Computed values

HISS gives MnCo3Pd (space group Imm2) (remark: doubtful: the result may owe much to the strain of another method's geometry) a net magnetic moment μ of 1.98 μ_B/atom. r²SCAN+rVV10 predicts that Fe3Si (space group Fm-3m) has a net magnetic moment μ of 1.61 μ_B/atom. In the lab, Fe3Si (Fm-3m) shows a saturation moment per atom of 1.27 μB (D0_3, 6.5 K, bulk, prepared at 800 C). r²SCAN+D3(BJ) gives Hf2VSe4Te2 (space group P3m1) a net magnetic moment μ of 0.11 μ_B/atom. rev-vdW-DF2 gives TiMn2Se6 (space group P-3m1) (at 1 GPa) a net magnetic moment μ of 0.60 μ_B/atom. HSE06 hybrid DFT gives Sc4Mn2Fe2Si3Ge (space group Pm) (-3% biaxial strain in the (010) plane) a net magnetic moment μ of 1.07 μ_B/atom. r2SCAN meta-GGA gives MnB4 (space group Pnnm) (+1.5% uniaxial strain along [001], other dimensions held) a net magnetic moment μ of 0.14 μ_B/atom. DFT (PBEsol) gives CrNi2Al3 (space group P4/mmm) (+1% biaxial strain in the (001) plane) (remark: not the ground state) a net magnetic moment μ of 0.00 μ_B/atom. HSE06 hybrid DFT gives NiBeZn2S4 (space group I-42m) a net magnetic moment μ of 0.25 μ_B/atom. DFT (PBEsol) gives ε-Co (space group P4132) (-3.6% biaxial strain in the (001) plane, other dimensions held) a net magnetic moment μ of 1.57 μ_B/atom. As measured, unstrained Co (P63/mmc) has a saturation moment per atom of 1.7 μB (0 K). MS1 predicts that CoAl2TeO8 (space group Cmmm) has a net magnetic moment μ of 0.08 μ_B/atom. r2SCAN meta-GGA predicts that BaSrCrNbO6 (space group F-43m) (spins ferromagnetic) has a net magnetic moment μ of 0.30 μ_B/atom. optB86b-vdW+U+SOC gives UNCl (space group P4/nmm) (+3% uniaxial strain along [001], other dimensions held) a net magnetic moment μ of 0.50 μ_B/atom.